Calculations on the La_Ta defect in LiNbO3-type lithium tantalate with DD-RSH-CAM yield a La–O nearest-neighbour bond length for charge +4 of 2.24 Å, a displacement of La from the lattice site in charge state +4 of 0.40 Å, a La–O nearest-neighbour bond length for charge +2 of 2.18 Å, a displacement of La from the lattice site in charge state +2 of 0.30 Å, a La–O nearest-neighbour bond length for charge -2 of 2.23 Å and a displacement of La from the lattice site in charge state -2 of 0.16 Å.
Calculations on the aqueous oxidation of the Si-Si bond of Si(SiH3)(OH)2-SiH3 (a cluster model of silicon) by H2O2 with HF (3 further explicit waters, etchant at 1 mol/L, its parts already together, multistep oxidation) with ωB97M-V/C-PCM//B3LYP-D4 (remark: this method missed its lab check) yield a Gibbs free energy of the reactant complex relative to the separated reactants at 25 °C of 17.3 kJ/mol, a G(TS1) − G(separated reactants) for Si–O bond formation with H transfer at 25 °C of 77.5 kJ/mol, a Gibbs free energy of the intermediate (adduct) relative to the separated reactants at 25 °C of 73.5 kJ/mol, a relative Gibbs energy of TS2 at 25 °C (forming Si–O, breaking Si–Si and O–O, 2 H transfers, separated reactants = 0) of 93.6 kJ/mol and a G_rel of the product complex (25 °C, reference: infinitely separated reactants) of -536.6 kJ/mol.
Calculations on the F_O defect in melt-quenched amorphous InGaZnO4 (quench rate: 270 K/ps) (relative to half a molecule each of F2 and O2, electron chemical potential at the CBM, O site with original nearest neighbours Zn at 1.87, 1.98 Å and In at 2.08, 2.22 Å) with HISS (remark: a learned potential made the glass; not checked against measurements; one site in one model) yield a formation energy in charge state +1 of -0.10 eV.
Calculations on the gas-phase dissociation GeCl2(OMe)⁻ → GeCl2⁻ + OCH3 with ωB97M-V//ωB97X-D3(BJ) (remark: not checked against measurements) yield a D(0 K) of 3.74 eV.
Calculations on selenium-doped InP (F-43m) with a dopant concentration of 7.3×10²⁰ atoms/cm³ (3.7% of the phosphorus replaced) (periodically arranged neutral impurities, cell dimensions from r2SCAN+rVV10 for the undoped crystal, no spin-orbit interaction) with TASK on r2SCAN geometries (remark: not checked against measurements) yield a doped-to-undoped band velocity ratio at the Fermi surface, corrected for supercell band folding of 0.98, a spectral weight of the unfolded band at the Fermi surface of 95 %, a contribution of selenium orbitals to the band on the Fermi surface (FS) of 4.0 % and a replaced-atom character of the undoped band at the Fermi surface of 1.6 %.
Calculations on a single Cu adatom on Cu(100) under 3% biaxial compressive strain with PBEsol (remark: not checked against measurements) yield an adatom migration barrier for hopping in the most favorable direction of 0.548 eV.
Calculations on the gas-phase reaction ScCl2(OEt) → ScCl2 + OEt with PBE0-D3(BJ) yield a Sc-O bond length to the leaving ligand in the reactant of 1.816 Å, a cumulative Wiberg-Mayer bond order of the leaving ligand to the remaining fragment of 1.07, a relaxed force constant of the bond that breaks of 414 N/m, a sum of Bader atomic charges over the leaving ligand in the reactant of -0.61 e and a bond snapping energy (electronic, unrelaxed fragments) of 491 kJ/mol.
Calculations on the reaction CH3NC(CH3)NCH* → CH3NC(CH3)N* + CH* on Al-terminated RuAl(100) with rev-vdW-DF2 (remark: not checked against measurements; the program warned about an electronic state) yield a reaction energy E_rxn, non-interacting separate adsorbates of -0.21 eV.
With r2SCAN+rVV10, we obtain for SiH2I2 on beta-Si3N4 (0001) having 6.0 OH/nm² plus 6.0 NH/nm² (0.67 intact molecules per nm²) (remark: not checked against measurements; the surface is metastable, as it has a lower form) an adsorption energy, defined as E(adsorbate/surface) − E(surface) − E(free adsorbate) of -0.51 eV.
With PBEsol on HSE06 geometries, we obtain for a nearest-neighbor F_O–H_i pair in sinoite (disilicon dinitride oxide) (charge -1, spin 1/2, about Cs symmetry, nucleus: Si with 1 H at 1.76 Å, 3 N at 1.79 to 1.81 Å, 1 F at 1.90 Å and 1 Si at 2.47 Å, with the most spin, mean of 2 alike) (remark: this charge is never the stable one; the isotropic part lacks core polarization) an isotropic part of the ²⁹Si hyperfine tensor of -281 MHz and an A_dip(²⁹Si) (A∥ = A_iso + 2A_dip) of -22.0 MHz.
Calculations on polar o-Hf0.5Zr0.5O2 with 6.25% of the cations replaced by Ga and 1.56% of the O sites left vacant as compensation (biaxially strained (0%) (001) film, single Hf15Zr15Ga2O63 SQS, coherent polarization reversal, O-crossing path through Pbcm (cation planes traversed)) with LDA (remark: the same calculation in r2SCAN+rVV10 missed its lab check; real films switch at far lower fields) yield an intrinsic coercive field from the maximum slope of the switching path, forward of 17.1 MV/cm and a homogeneous-switching coercive field from the path's steepest slope, backward of 15.3 MV/cm.
Calculations on the ligand transfer O* + SF4 → O-SF3* + F*, which hands F to a top Si atom (originally bonded to 4 O) on amorphous SiO2 bearing 1.4 free OH groups per nm² (A = 1.45 nm² per surface cell) with r2SCAN+rVV10 (remark: one patch of a glass that a learned potential made; other bonds change too; the site is in a strained three-membered ring; the surface is metastable, as it has a lower form) yield a length of the F–Si bond formed in the reaction, in the product geometry of 1.59 Å and a length of the S–O bond formed in the reaction, in the product geometry of 1.73 Å.
With optB88-vdW//rev-vdW-DF2, we obtain for the elementary step *Ti(NH)Cl3 → *Ti(HCl)NCl2 on the N/Ti-terminated (100) surface of TiN (remark: the same calculation in rev-vdW-DF2 missed its lab check) an Ea from the adsorbed reactant of 2.53 eV.
With rev-vdW-DF2, we obtain for the reaction NiCp2* → Ni(cyclo[CCHCHCHCH])(Cp)* + H* on Ni/Si-terminated NiSi(111) precovered with 2.6 H per nm² (lateral cell area: 1.54 nm²) (remark: this method missed its lab check on clean surfaces' barriers) an Ea from the adsorbed reactant of 1.04 eV and a ΔEa,app (covered − clean), with gas-phase reference states of 0.43 eV.
Calculations on the reaction [ZrF3(H2O)5]⁺ + F⁻ ⇌ [ZrF4(H2O)4] + H2O in aqueous solution with ωB97M-V/SMD//B3LYP-D4 with 12 explicit outer waters plus a DLPNO-CCSD(T) correction found without them (remark: the same calculation in ωB97M-V/SMD missed its lab check; the method's mean absolute error on like measurements is 2.3 log units) yield a log10 of the association constant at 25 °C of 8.6.
Calculations on the gas-phase reaction BHMe2 → BMe2 + H with a collision-limit estimate on ωB97M-V//PBE0-D3(BJ) (remark: not checked against measurements) yield a log10 of an upper bound on the high-pressure rate constant in s⁻¹ at 200 °C of -31.5, a log10 of an upper bound on the high-pressure rate constant in s⁻¹ at 300 °C of -23.1 and a log10 of an upper bound on the high-pressure rate constant in s⁻¹ at 400 °C of -17.1.
Calculations on the nitrogen atom adsorbed on the (110) surface of molybdenum (1.8 × 10¹⁴ N atoms/cm², lowest-energy position) with rev-vdW-DF2 yield a largest host-lattice atomic displacement u_max of 0.11 Å and a deformation energy E_def of the host lattice of 0.17 eV.
With RPBE, we obtain for a 2Si+1Ga-backed N dangling-bond trap near Si3N4 on polar-face GaN (1.3 Å into the amorphous Si3N4 from interface 1, the Ga face, (0001), of GaN against Si3N4, total charge 0, reaction: N-H + H′2 → N-H′ + HH′) (remark: one path at one site in one model; an end point may not be fully relaxed; more than one step, with one saddle converged; the path dips below its end; not checked against measurements) a reverse barrier of 1.23 eV.
With HISS, we obtain for the P_O defect in baddeleyite-type hafnium oxide (at the O site with 3 Hf neighbors (average distance 2.08 Å), spin moment 1 μB in the 0 charge state and 0 μB in the -1 charge state) (remark: one charge is never the lowest (negative U); the host also self-traps holes; such values missed their lab check) a vertical emission energy for radiative hole capture at charge state -1 of 2.90 eV and a Franck-Condon photoionization energy for hole release from charge 0 of 4.91 eV.
With PBE0-D4//rev-vdW-DF2, we obtain for solid Ni(tmeda)(C8H4F3O2S)2 (C8H4F3O2S has SMILES O=C(C=C([O-])C(F)(F)F)c1cccs1) (molecular crystal, space group P21/c, 4 formula units per primitive cell) (remark: the same calculation in rev-vdW-DF2 missed its lab check on differences between like compounds) a static sublimation energy without vibrational contributions of 145.4 kJ/mol, a sublimation enthalpy at 298 K from the static energy with a −2RT correction of 140.5 kJ/mol and a D4 dispersion contribution to the static sublimation energy of 147.0 kJ/mol.
With DD-r2SCAN, we obtain for the C_i defect in alpha-germanium (μ_tot(q = +1) = 1 μB, μ_tot(q = 0) = 0 μB) (remark: the spin is unsure; such values missed their lab check) a lattice relaxation energy in charge state +1, starting from the relaxed structure of charge state 0 of 0.25 eV, a mean number of phonons emitted (Huang–Rhys factor) on relaxing in charge state +1 from the charge 0 geometry of 12, an effective phonon energy ħΩ in charge state +1, along the +1/0 configuration coordinate of 20 meV, a lattice relaxation energy in charge state 0, starting from the relaxed structure of charge state +1 of 0.12 eV, a mean number of phonons emitted (Huang–Rhys factor) on relaxing in charge state 0 from the charge +1 geometry of 8.4 and an effective phonon energy ħΩ in charge state 0, along the +1/0 configuration coordinate of 14 meV.
Calculations on an H atom (neighbours Zn at 1.69 Å (which has 4 O), In at 2.07 Å (5 O); nearest O at 2.32 and 2.45 Å) at interstitial H (charge 0; as H on metal; nearest metals Zn at 1.7 Å, In at 2.1 Å, Zn at 2.6 Å, In at 2.8 Å and In at 3.0 Å) in In-Ga-Zn oxide (amorphous, 2:1:1 metal atomic ratio) with HSE06 on r2SCAN geometries (remark: a learned potential made the glass; the structure isn't a minimum in HSE06; this form is never the stable one in HSE06) yield a s-projected atomic spin population (PAW sphere) of 0.177 electrons.
Calculations on the gas-phase ion-pair formation e⁻ + 1-C4H8 → CH3CH2CHCH⁺ (rearranged) + H⁻ + e⁻ (parent molecule: 1-butene) with ωB97M-V//ωB97X-D3(BJ) (remark: not checked against measurements) yield a minimum energy thermochemically required for the reaction at 0 K of 11.00 eV.
With r2SCAN, we obtain for the intrinsic stacking fault (ISF) on (111) in cubic platinum (Pt) (space group Fm-3m, cubic) (3% tensile strain normal to the plane, including the work done against the constant normal stress) (remark: not checked against measurements) a fault energy per unit area of 247 mJ/m².